{"formula": "reaction Mo(acac)3* + H* → Mo(acac)2* + Hacac* on Mo(110)", "case": "Hacac: acetylacetone (enol), acac: acetylacetonate", "xc": "r2SCAN+rVV10//rev-vdW-DF2", "remark": "this method puts whole depositions too far uphill", "reaction energy at infinite separation of the adsorbed species [eV]": 0.25}
{"formula": "a-InGaZnO4 with 6.9 OH/nm²", "case": "reaction O-H* + O-AlMe2* → (O)2AlMe* + CH4 (later ligand exchange; following O-H* + AlMe3 → O-AlMe2* + CH4; the grafted Al is bonded to one O and one OH of the surface), 1.16 nm² surface cell", "xc": "r2SCAN+rVV10", "remark": "not checked against measurements; one patch of a glass that a learned potential made", "reaction energy ΔEr to the isolated products [eV]": -0.57, "reaction energy, final state = products on the surface before desorption [eV]": -0.72, "ΔE_des of the gaseous product [eV]": 0.15}
{"formula": "reaction Ru(cyclo[CH2CHCHCHCHCH])* → Ru* + cyclo[CH2CHCHCHCHCH]* on Ru(0001) precovered with 9.8 O per nm²", "case": "surface cell area 1.02 nm²", "xc": "r2SCAN+rVV10//rev-vdW-DF2", "remark": "this method puts whole depositions too far uphill; the layer rearranges into a higher form than its reference, and a lower one may exist; an adsorbed state may be short-lived", "reaction energy at infinite separation of the adsorbed species [eV]": 0.72}
{"formula": "CH3C(C)CH(a) → CH3CC(a) + CH(a) at the Al-terminated Al3Ti(110) surface", "xc": "RPBE//rev-vdW-DF2", "remark": "not checked against measurements", "reaction energy at infinite separation of the adsorbed species [eV]": 0.91}
{"formula": "a-SiO2 (4.1 OH/nm²)", "case": "reaction O-H* + Ru(EtCp)2 → O-Ru(EtCp)* + EtCpH (Ru(EtCp)2 = bis(ethylcyclopentadienyl)ruthenium) at a full inhibitor layer of methanesulfonic acid (bound by MeSO3H + OH* → CH3SO3* + H2O; 3.4 per nm²), less one molecule per cell,, 1.45 nm² supercell", "xc": "r2SCAN+rVV10", "remark": "not checked against measurements; one patch of a glass that a learned potential made; the slab has a lower form", "ΔE_rxn (separated reactants → adsorbed products) [eV]": 1.09, "energy of the separated products relative to the separated reactants [eV]": 1.69}
{"formula": "a-Al2O3 (7.2 OH/nm²)", "case": "reaction O-H* + Hf(NMe2)4 → O-Hf(NMe2)3* + HNMe2 (Hf(NMe2)4 = tetrakis(dimethylamido)hafnium) at a full inhibitor layer of bis(dimethylamino)dimethylsilane (bound by SiMe2(NMe2)2 + H* → SiC4H12N* + C2H7N; 1.8 per nm²), 1.11 nm² supercell", "xc": "r2SCAN+rVV10", "remark": "not checked against measurements; one patch of a glass that a learned potential made; the slab has a lower form", "ΔE_rxn (separated reactants → adsorbed products) [eV]": -1.14, "energy of the separated products relative to the separated reactants [eV]": -0.74}
{"formula": "SiF2I2* → SiF2I* + I* on the Si-terminated tetragonal WSi2(112) surface", "xc": "RPBE//rev-vdW-DF2", "remark": "not checked against measurements", "reaction energy at infinite separation of the adsorbed species [eV]": -1.56}
{"formula": "reaction Ir(Me-amd)* + O* → Ir(CH3NC(CH3)NCH2)* + OH* on Ir(111)", "case": "Me-amd: N,N'-dimethylacetamidinate", "xc": "r2SCAN+rVV10//rev-vdW-DF2", "remark": "this method puts whole depositions too far uphill", "reaction energy at infinite separation of the adsorbed species [eV]": -0.06}
{"formula": "clean silicon (001) surface with a 2×1 reconstruction", "case": "reaction GeH2(g) → GeH2* (addition to dangling bonds; the Ge atom bridges the two sites) at the two atoms of one dimer (bare Ge and bare Ge), 2.36 nm² surface cell", "xc": "HSE06-D3(BJ)//r2SCAN+rVV10", "remark": "not checked against measurements", "energy of reaction, from isolated reactants to product [eV]": -2.58}
{"formula": "the reaction Al(CH3CH(CH2)CH3)3F* → Al(CH3CH(CH2)CH3)2F* + CH3CH(CH2)CH3* on Al-terminated γ-TiAl(110)", "xc": "r2SCAN+rVV10//rev-vdW-DF2", "remark": "this method puts whole depositions too far uphill; the slab's lower magnetic state isn't used", "reaction energy at infinite separation of the adsorbed species [eV]": -0.20}
{"formula": "AlCl2* → AlCl* + Cl* on Co(0001)", "xc": "r2SCAN+rVV10//rev-vdW-DF2", "remark": "this method puts whole depositions too far uphill", "reaction energy at infinite separation of the adsorbed species [eV]": -0.41}
{"formula": "reaction CNH* → NH* + C* on Si-terminated ZrSi2(021) (axes c < a < b)", "xc": "RPBE//rev-vdW-DF2", "remark": "not checked against measurements", "reaction energy at infinite separation of the adsorbed species [eV]": -1.42}
{"formula": "NH2/NH-terminated amorphous Si3N4 (4.3 NH2/nm², 4.3 NH/nm²)", "case": "reaction N-H* + Hf(MeCp)2Me2 → N-Hf(MeCp)2Me* + CH4 (Hf(MeCp)2Me2 = dimethylbis(methylcyclopentadienyl)hafnium), 2.33 nm² supercell", "xc": "HSE06-D3(BJ)//r2SCAN+rVV10", "remark": "not checked against measurements; its edge-sharing tetrahedra may be unusually reactive; one patch of a glass that a learned potential made; the slab has a lower form", "ΔE_rxn (separated reactants → adsorbed products) [eV]": -2.43, "energy of the separated products relative to the separated reactants [eV]": -2.21, "gaseous product desorption energy [eV]": 0.22}
{"formula": "amorphous HfO2 with no terminating surface groups", "case": "reaction MoO2Cl2 → MoO2Cl* + Cl* at a full inhibitor layer of butanethiol (bound by BuSH → C4H9S* + H*; 0.8 per nm²), 1.19 nm² supercell", "xc": "r2SCAN+rVV10", "remark": "not checked against measurements; one patch of a glass that a learned potential made", "ΔE_rxn (separated reactants → adsorbed products) [eV]": -2.40}
{"formula": "bixbyite In2O3(111) with a bridging hydroxyl coverage of 3.4 OH/nm²", "case": "reaction O-H* + InCp → O-In* + CpH (first ligand exchange), 1.78 nm² surface cell", "xc": "HSE06-D3(BJ)//r2SCAN+rVV10", "remark": "not checked against measurements", "overall reaction energy, from separated reactants to separated products [eV]": -0.15, "reaction energy ΔE, separated reactants → adsorbed products (before desorption) [eV]": -0.83, "ΔE_des of the gaseous product [eV]": 0.68}
{"formula": "reaction acac* → CH3C(CH)O* + CH3CO* on Ni/Si-terminated NiSi(111)", "case": "acac: acetylacetonate", "xc": "RPBE//rev-vdW-DF2", "remark": "not checked against measurements", "reaction energy at infinite separation of the adsorbed species [eV]": -0.65}
{"formula": "phosphosilicate glass (PSG) with P:Si = 1:8 (Si32P4O74 model)", "case": "reaction Si-O + H2O → Si-OH + H-O of one molecule with one Si-O bond, for cleavage of one 1.65 Å bond chosen for its low final-state energy, with attack on Si bound to 4 O and the leaving-group O joining 1 P and 1 Si at 130°", "xc": "PBE0-D3(BJ) on r2SCAN+rVV10 geometries", "remark": "the same calculation in r2SCAN+rVV10 missed its lab check on reaction energies; the glass is a bond-switching model", "ΔEr with respect to the isolated gas molecule and the empty glass host (exothermic if < 0) [eV]": -0.82}
{"formula": "HfNBr* → HfN* + Br* on the Hf/N-terminated HfN(100) surface", "xc": "optB88-vdW//rev-vdW-DF2", "remark": "this method puts whole depositions too far uphill; the program warned about an electronic state", "reaction energy at infinite separation of the adsorbed species [eV]": 0.34}
{"formula": "the reaction CH3OH* → CH3* + OH* on Al/Rh-terminated RhAl(110)", "xc": "optB88-vdW//rev-vdW-DF2", "remark": "not checked against measurements", "reaction energy at infinite separation of the adsorbed species [eV]": -0.58}
{"formula": "elementary step MoO2(NH)Cl* + H* → MoO2(NH)* + HCl* on β-Mo2N(001) with mixed Mo/N termination", "xc": "RPBE//rev-vdW-DF2", "remark": "this method puts whole depositions too far uphill; the program warned about an electronic state", "reaction energy at infinite separation of the adsorbed species [eV]": 1.88}
{"formula": "SiCl4(ads) → SiCl3(ads) + Cl(ads) on Si-terminated RhSi(011) (MnP type, axes b < a < c)", "xc": "RPBE//rev-vdW-DF2", "remark": "not checked against measurements", "reaction energy at infinite separation of the adsorbed species [eV]": -0.91}
{"formula": "Re(0001) bearing 8.6 terrace F per nm²", "case": "etch step *ReO3 + *F → ReO3F(g) (the Re is an adatom, and takes F from the terrace), 1.05 nm² surface cell", "xc": "r2SCAN+rVV10", "remark": "not checked against measurements", "ΔE_rxn with the product adsorbed in its lowest-energy form found [eV]": 0.51}
{"formula": "a-SiN:H with 20 at.% H (Si44N62H26 model)", "case": "reaction Si-H + HF → Si-F + H2 of one molecule with one Si-H bond, evaluated at one typical 1.47 Å bond, with the attacked Si centre forming one Si–H bond (1.47 Å) and three Si–N bonds (1.74, 1.75, 1.77 Å), and the displaced H linked to 1 Si", "xc": "r2SCAN+rVV10", "remark": "this method missed its lab check on reaction energies; the glass is a bond-switching model", "E(reacted glass) + E(gas-phase by-product) − E(pristine glass) − E(gas-phase reactant) [eV]": -1.50}
{"formula": "clean InAs(110)", "case": "reaction Si (adatom) + In (top layer) → Si (top layer) + In (adatom) (an adatom's exchange into the top layer), 1.57 nm² cell", "xc": "HSE06-D3(BJ)//r2SCAN+rVV10", "remark": "not checked against measurements", "reaction energy, E(products) − E(reactants) [eV]": -1.14}